Calculated properties

Compound	System	Method	Remark	Initial-state O 1s binding-energy shift (relative to its element's mean in the defect-free film) [eV]	Initial-state O 1s binding-energy shift (relative to the same atom without the defect) [eV]
amorphous InGaZnO4 of low density (5.53 g/cm³)	O atom (bonded to 1 In, 2 Ga and 1 Zn; 3.46 Å from the defect) at interstitial H (charge -1; as H on metal; nearest metals In at 1.7 Å, Ga at 2.9 Å, In at 2.9 Å, Ga at 3.4 Å and Ga at 3.5 Å)	r2SCAN	not checked against measurements; a learned potential made the glass; usually not the lowest form at this charge; includes a lasting rearrangement of the glass; without the cell's charged background, about 0.2 eV higher per unit of positive charge; with the core hole its sign may differ	0.71	0.04